DFT results

## Zn2GaAl (R3m)
r²SCAN+rVV10 results
cohesive energy Ec: 2.47 eV atom⁻¹
DOS at the Fermi level: 0.275 per eV per atom